DFT results

Task: estimate the HSE result for InI (Cmcm, no. 63).
Answer: calculated direct band gap 1.61 eV, calculated band gap with SOC 1.37 eV and calculated lowest direct bandgap including spin-orbit interaction 1.53 eV

Q: What does HSE give for Zn2AlO2N (Cmc21, no. 36)?
A: The calculated direct band gap is 3.31 eV and the calculated band gap with SOC is 3.30 eV.

Task: estimate the HSE result for C4H4Cl4O3 (P21/c).
Answer: calculated direct band gap 6.39 eV and calculated band gap with SOC 6.39 eV

Q: What does HSE give for Mg3V4(PO4)6 (P-1, no. 2)?
A: The calculated direct band gap is 3.28 eV.

Q: What does HSE give for Ca3MnBr2Cl6 (C2/m, no. 12)?
A: The calculated direct band gap is 5.43 eV.

Task: estimate the HSE result for Cs2PuCl6 (Fm-3m).
Answer: calculated direct band gap 3.20 eV

Q: What does HSE give for CuC4N10H10Cl2 (P-1)?
A: The calculated direct band gap is 3.34 eV.

Task: estimate the GW (G0W0 from r2SCAN) result for FeSbO2F2 (C2/c, no. 15).
Answer: calculated direct band gap 3.09 eV, calculated band gap with SOC 3.05 eV, quasiparticle weight at the valence band maximum 0.73 and Z_CBM 0.60